Calculated properties

* amorphous SiO2 with 4.1 OH per nm², reaction Ru(PhEt)(Et-chd) → Ru(PhEt)* + Et-chd (Ru(PhEt)(Et-chd) = (1-ethyl-1,4-cyclohexadiene)(ethylbenzene)ruthenium) at a full inhibitor layer of (dimethylamino)trimethylsilane (bound by SiMe3(NMe2) + H* → SiC3H9* + C2H7N; 2.8 per nm²), 1.45 nm² cell: ωB97M-V//r²SCAN+rVV10 (remark: not checked against measurements; a higher saddle may lie on the way; from a constrained structure, not a true saddle; one patch of a glass that a learned potential made; the constraint may raise the top; the slab has a lower form; the top is only rough) transition-state energy (relative to the separated reactants) 3.04 eV, shift of the transition-state energy by the inhibitor (inhibited less uninhibited surface, each at its best site) 2.65 eV